half-Heusler TiCoSb [F-43m]
functional: DFT (PBE)
G$_H$: 75.09 GPa
Hill-averaged Young's modulus: 191.4 GPa
C$_{11}$: 259.1 GPa
C$_{12}$: 82.97 GPa
C$_{44}$: 67.50 GPa
experimental value: Young's modulus = 196 GPa (half-Heusler, polycrystal, spark plasma sintered, PEM)

2H-germanium
functional: r2SCAN meta-GGA
G$_H$: 55.06 GPa
Hill-averaged Young's modulus: 131.5 GPa
C$_{11}$: 153.0 GPa
C$_{12}$: 37.45 GPa
C$_{13}$: 22.04 GPa
C$_{33}$: 176.4 GPa
experimental value: Ge (Fd-3m): shear modulus = 53 GPa, Young's modulus = 128 GPa

NaCl-type chromium(II) telluride
functional: PET-OMat-S (machine-learned potential)
G$_H$: 26.07 GPa
Hill-averaged Young's modulus: 68.27 GPa
C$_{11}$: 126.6 GPa
C$_{12}$: 26.23 GPa
C$_{44}$: 16.27 GPa
Poisson's ratio from the Hill-averaged bulk and shear moduli: 0.309

Cd5Se4Te [Imm2]
functional: Stillinger-Weber (force field)
G$_H$: 28.11 GPa
Hill-averaged Young's modulus: 71.19 GPa
Poisson's ratio from the Hill-averaged bulk and shear moduli: 0.266
polycrystalline longitudinal elastic wave velocity v$_l$: 3.906 km s⁻¹
transverse elastic wave velocity in the polycrystal: 2.204 km s⁻¹
Θ$_D$ (elastic): 238.0 K

rhombohedral MgPbS$_2$ [R$\bar{3}$m]
functional: DFT (PBEsol)
G$_H$: 35.80 GPa
Hill-averaged Young's modulus: 91.42 GPa
C$_{11}$: 106.9 GPa
C$_{12}$: 42.60 GPa
C$_{13}$: 50.09 GPa

tetragonal AlRh$_2$Ir [P4/mmm]
functional: PET-OMat-S (machine-learned potential)
G$_H$: 119.9 GPa
Hill-averaged Young's modulus: 305.9 GPa
C$_{11}$: 412.5 GPa
C$_{12}$: 122.4 GPa
C$_{13}$: 175.1 GPa
C$_{33}$: 292.2 GPa

cubic potassium hydride (KH) [Fm$\bar{3}$m]
functional: rev-vdW-DF2
G$_H$: 11.88 GPa
Hill-averaged Young's modulus: 28.05 GPa
C$_{11}$: 33.10 GPa
C$_{12}$: 5.40 GPa
C$_{44}$: 10.72 GPa

cubic lead(II) zirconate (PbZrO$_3$) [Pm$\bar{3}$m], pressurized to 5 GPa
functional: revTPSS
G$_H$: 87.87 GPa
Hill-averaged Young's modulus: 228.2 GPa
C$_{11}$: 369.9 GPa
C$_{12}$: 97.80 GPa
C$_{44}$: 65.11 GPa
experimental value: PbZrO3 (cubic perovskite, Pm-3m) at ambient pressure: C11 = 212 GPa (single crystal, paraelectric phase, 151 K above Tc, slightly clamped, Brillouin light scattering), C44 = 62.6 GPa (single crystal, paraelectric phase, close to the antiferroelectric transition temperature, Brillouin light scattering)

Sr2RuFeO6 [Fm-3m]
functional: DFT (PBEsol)
remark: doubtful
G$_H$: 78.68 GPa
Hill-averaged Young's modulus: 195.1 GPa
C$_{11}$: 214.3 GPa
C$_{12}$: 80.16 GPa
C$_{44}$: 87.53 GPa
Poisson's ratio from the Hill-averaged bulk and shear moduli: 0.240

AgNO3 [R-3c]
functional: MACE-MPA-0 (machine-learned potential)
remark: doubtful: it relaxed to a cell whose proportions differ from the given one's by over 8%
G$_H$: 6.06 GPa
Hill-averaged Young's modulus: 17.07 GPa
C$_{11}$: 47.03 GPa
C$_{12}$: 31.70 GPa
C$_{13}$: 25.06 GPa
C$_{33}$: 30.89 GPa

tetragonal silver gallium ditelluride (AgGaTe$_2$) [I$\bar{4}$2d]
functional: r2SCAN meta-GGA
G$_H$: 18.24 GPa
Hill-averaged Young's modulus: 48.44 GPa
C$_{11}$: 63.42 GPa
C$_{12}$: 38.13 GPa
C$_{13}$: 39.55 GPa

cubic SnC$_7$ [P$\bar{4}$3m]
functional: PET-OMAD-S+D3(BJ) (machine-learned potential)
G$_H$: 198.4 GPa
Hill-averaged Young's modulus: 483.1 GPa
C$_{11}$: 472.1 GPa
C$_{12}$: 191.4 GPa
C$_{44}$: 250.3 GPa
Poisson's ratio from the Hill-averaged bulk and shear moduli: 0.217